| formula | symmetry | system | theory | remark | result |
|---|---|---|---|---|---|
| pyrite-type platinum dioxide | - | (110) facet, film 10.4 angstroms in thickness | DFT (PBEsol) | - | valence band maximum below the vacuum level 6.30 eV |
| Sc3CuO | Cmcm | neutral V_O, 30-atom simulation cell | HSE06 hybrid DFT | - | density of states within about 0.4 eV of the Fermi energy 0.634 states/eV per atom |
| InGaAl2B2Sb6 | P1 | - | r²SCAN+D3(BJ) | - | ΔH_f 0.12 eV/atom |
| ruthenium diboride | Pmmn | Ga_B, on 1 of 16 sublattice sites | r2SCAN meta-GGA | doubtful: two programs disagree under PBEsol | average bond length at the dopant site (3 nearest neighbors) 2.120 Å |
| Heusler TiCo2Al | Fm-3m | Zr_Ti, on 1 of 8 sublattice sites | DFT-LDA | doubtful: it includes the strain energy of another functional's geometry | energy of substitution 0.60 eV |
| WPdNi2Ge2 | P4mm | neutral Ge_Pd, 24 atoms per supercell, pure elements as reference | r2SCAN meta-GGA | - | formation energy 1.47 eV |
| BaCaCu2Si2 | P-3m1 | neutral Si_Cu, 24 atoms per supercell, pure elements as reference | r2SCAN meta-GGA | doubtful: it includes the strain energy of another functional's geometry | formation energy -1.02 eV |
| C2N2H5Cl | Cmc2_1 | 2D slab, 1-layer | HISS | - | theoretical min. direct gap 7.304 eV |
| Zr4CS | P2/m | - | r2SCAN meta-GGA | - | density of states within about 0.4 eV of the Fermi energy 0.608 states/eV per atom; modulus of rigidity (Hill average) 62.97 GPa; E_VRH 161.7 GPa; Poisson's ratio (Hill) 0.284; v_L (polycrystal) 5.896 km/s; v_t (polycrystal) 3.237 km/s |
| HgP2 | Pna2_1 | - | GAM | - | theoretical band gap 1.46 eV |
| VHg2Ga | P4/mmm | - | HSE06 hybrid DFT | - | density of states within about 0.4 eV of the Fermi energy 0.276 states/eV per atom; modulus of rigidity (Hill average) 42.54 GPa; E_VRH 113.2 GPa; elastic tensor component C11 177.4 GPa; elastic tensor component C12 85.95 GPa; elastic tensor component C13 78.92 GPa |
| Ti3Ge | I4/mmm | - | r2SCAN meta-GGA | - | lattice constant a 3.874 Å; c 8.562 Å |
| Ti3FeRh2 | P4/mmm | (110) facet, film 4.1 angstroms in thickness | HISS | doubtful: it includes the strain energy of another functional's geometry | specific surface energy 2.47 J m⁻² |
| In4Ga2PAs5 | P1 | neutral In vacancy (site 1 of 4), 36-atom cell | r2SCAN meta-GGA | - | mean outward displacement of first-shell atoms from the defect site -0.324 Å; largest displacement of a host atom 0.365 Å |
| Mo2CoNi2Si4 | P-3m1 | - | HSEsol | - | theoretical band gap 0.00 eV |
| Pt5Ni7 | C2/m | (001) facet, film 11.0 angstroms in thickness | r2SCAN meta-GGA | - | density of states within about 0.2 eV of the Fermi energy 0.938 states/eV per atom; spin polarization P close to the Fermi level -60.74 %; maximum atom-resolved spin moment 1.079 μ_B |